Simulation summary

Formula & Symmetry & Method & Result \\
\hline
NiIrGa & Cm, No. 8 & r2SCAN meta-GGA & net magnetization 0.18 T; spin polarization at the Fermi level -16 % \\
InCr5S8 & P1 & r2SCAN meta-GGA & magnetization M 0.0 μ_B/atom \\